Computed values

formula	case	theory	remark	result
reaction Ni(iPr-amd)2* → Ni(CH3CH(CH3)NC(CH3)NC(CH3)CH3)(iPr-amd)* + H* on Al/Ni-terminated NiAl(110) precovered with 0.6 iPr-amd per nm²	1.64 nm² cell, iPr-amd: N,N'-diisopropylacetamidinate	r2SCAN+rVV10//rev-vdW-DF2	the same calculation in rev-vdW-DF2 missed its lab check on clean surfaces' barriers; the layer rearranges into a higher form than its reference, and a lower one may exist	Ea from the adsorbed reactant 1.31 eV
the reaction (CH3)2NNH2* → CH3N(CH2)NH2* + H* on Mo(110) precovered with 1.1 PhMe per nm²	1.75 nm² cell	RPBE//rev-vdW-DF2	-	Ea from the adsorbed reactant 0.64 eV
reaction Al(N(CH3)2)2(dmap)* → Al(N(CH3)2)2* + dmap* on Al-terminated Ni2Al3(10-11)	dmap: 1-dimethylamino-2-propoxide	r2SCAN+rVV10//rev-vdW-DF2	the same calculation in rev-vdW-DF2 missed its lab check; the barrier may be too low, as DFT didn't follow the whole path	Ea from the adsorbed reactant 0.65 eV; saddle-point energy with respect to the gaseous reactant -2.54 eV
reaction Ir(C2H4)2(Cp)* → Ir(cyclo[CCHCHCHCH])(C2H4)2* + H* on Ir(100)	-	rev-vdW-DF2	this method missed its lab check	Ea from the adsorbed reactant 0.58 eV; saddle-point energy with respect to the gaseous reactant -1.03 eV
CoCl2* → CoCl* + Cl* on Si-terminated CoSi2(111) with 16.1 Si/nm² preadsorbed	1.12 nm² cell	optB88-vdW//rev-vdW-DF2	the same calculation in rev-vdW-DF2 missed its lab check on clean surfaces' barriers; it may split as it lands	Ea from the adsorbed reactant 0.77 eV
the reaction Ru(Me-amd)2(CO)2* → Ru(Me-amd)2(CO)* + CO* on Ru(0001) precovered with 5.7 CO per nm²	1.59 nm² cell, Me-amd: N,N'-dimethylacetamidinate	rev-vdW-DF2	this method missed its lab check on clean surfaces' barriers	Ea from the adsorbed reactant 0.36 eV; saddle-point energy with respect to the gaseous reactant -4.19 eV
the reaction AlH2(Me-amd)* → AlH(Me-amd)* + H* on Co(0001)	Me-amd: N,N'-dimethylacetamidinate	RPBE//rev-vdW-DF2	the barrier may be too low, as DFT didn't follow the whole path; the top lies below the separated reactants or products	Ea from the adsorbed reactant -0.21 eV; saddle-point energy with respect to the gaseous reactant -0.71 eV
adsorbed Al(CH3)3Cl → adsorbed Al(CH3)3 + adsorbed Cl on η2-CuAl(001) with Al/Cu termination, lattice axes labelled so that b < c < a	-	optB88-vdW//rev-vdW-DF2	the same calculation in rev-vdW-DF2 missed its lab check; the saddle has no imaginary mode on a rigid slab; an earlier saddle may be higher	Ea from the adsorbed reactant 0.18 eV
reaction AlH3(N(CH3)3)* → AlH2(N(CH3)3)* + H* on Al-terminated Al3Ta(110) precovered with 7.2 CH3 per nm²	1.4 nm² cell	rev-vdW-DF2	this method missed its lab check on clean surfaces' barriers; an adsorbed state may be short-lived; the layer has a lower arrangement that the search missed; only an estimate, as no saddle converged	Ea from the adsorbed reactant 0.10 eV
the reaction AlBr3* → AlBr2* + Br* on Al-terminated D023-ZrAl3(110)	-	r2SCAN+rVV10//rev-vdW-DF2	the same calculation in rev-vdW-DF2 missed its lab check	Ea from the adsorbed reactant 0.04 eV; saddle-point energy with respect to the gaseous reactant -2.43 eV
reaction Co(tmeda)Cl2* → Co(CH3N(CH2)CH2CH2N(CH3)CH3)Cl2* + H* on Co/Si-terminated CoSi(100) precovered with 14.1 Si per nm²	1.56 nm² cell, tmeda: tetramethylethylenediamine	optB88-vdW//rev-vdW-DF2	the same calculation in rev-vdW-DF2 missed its lab check on clean surfaces' barriers; the surface itself rearranges; an adsorbed state may be short-lived	Ea from the adsorbed reactant 1.60 eV
Cl loss from SiHCl3* to give SiHCl2* and Cl* on the Si-terminated (112) facet of tetragonal-phase WSi2 already carrying 6.4 Br adatoms per nm²	1.24 nm² cell	r2SCAN+rVV10//rev-vdW-DF2	the same calculation in rev-vdW-DF2 missed its lab check on clean surfaces' barriers; the surface itself rearranges; the layer has a lower arrangement that the search missed; the barrier may be too high, as the path starts above the reactants' lowest state; the layer rearranges into a higher form than its reference, and a lower one may exist	Ea from the adsorbed reactant 2.22 eV